First-principles data

NiAuF6 (R-3) / PBE+U / highest magnetic moment on any atom 1.70 Bohr magnetons / saturation magnetization 0.11 T / min(E_non-FM) − E_FM 6 meV per magnetic atom
Na3MoCl6 (P-31c) / r2SCAN+rVV10 / highest magnetic moment on any atom 2.06 Bohr magnetons / saturation magnetization 0.00 T / min(E_non-FM) − E_FM -1 meV per magnetic atom
Cd3Ni4O8 (R-3m) / r2SCAN meta-GGA / highest magnetic moment on any atom 1.63 Bohr magnetons / saturation magnetization 0.00 T / min(E_non-FM) − E_FM -10 meV per magnetic atom
HfCoSi (Pnma) / r2SCAN meta-GGA / highest magnetic moment on any atom 0.80 Bohr magnetons / saturation magnetization 0.22 T / absolute spin polarisation at the Fermi level 16 % / min(E_non-FM) − E_FM 18 meV per magnetic atom
Ca2Fe3O8 (C2) / r2SCAN meta-GGA / highest magnetic moment on any atom 3.66 Bohr magnetons / saturation magnetization 0.00 T / min(E_non-FM) − E_FM -80 meV per magnetic atom
Mg2ReH6 (Fm-3m) / r2SCAN meta-GGA / highest magnetic moment on any atom 0.33 Bohr magnetons / saturation magnetization 0.15 T / absolute spin polarisation at the Fermi level 100 % / min(E_non-FM) − E_FM 35 meV per magnetic atom
CdZnMnTe3 (Imm2) / r2SCAN meta-GGA / highest magnetic moment on any atom 4.35 Bohr magnetons / saturation magnetization 0.00 T / min(E_non-FM) − E_FM -56 meV per magnetic atom
KMnH3 (P63/mmc) / HSE06 hybrid DFT / highest magnetic moment on any atom 3.73 Bohr magnetons / saturation magnetization 0.00 T
KCo2Te2 (Cmmm) / r2SCAN meta-GGA / highest magnetic moment on any atom 2.03 Bohr magnetons / saturation magnetization 0.00 T / min(E_non-FM) − E_FM -41 meV per magnetic atom
Cr2BF9 (P4_132) / r2SCAN+U+rVV10 (remark: the magnetic order is undecided) / highest magnetic moment on any atom 2.42 Bohr magnetons / saturation magnetization 0.47 T
Fe3As (Pm-3m) / GGA-PBE / highest magnetic moment on any atom 2.60 Bohr magnetons / saturation magnetization 1.79 T / absolute spin polarisation at the Fermi level 33 % / min(E_non-FM) − E_FM 22 meV per magnetic atom
Mn3O5(OH) (Pmn2_1) / r2SCAN+U / highest magnetic moment on any atom 3.03 Bohr magnetons / saturation magnetization 1.31 T / absolute spin polarisation at the Fermi level 100 % / min(E_non-FM) − E_FM 44 meV per magnetic atom